Calculated properties

Within r2SCAN, Zn4P6ON12 (I-43m, No. 217) is found to have a phonon free energy at 50 K of 104 meV per atom, a phonon free energy at 100 K of 103 meV per atom, a phonon free energy at 200 K of 97 meV per atom, a phonon free energy at 298 K of 87 meV per atom, a phonon free energy at 600 K of 26 meV per atom and a phonon free energy at 1000 K of -105 meV per atom.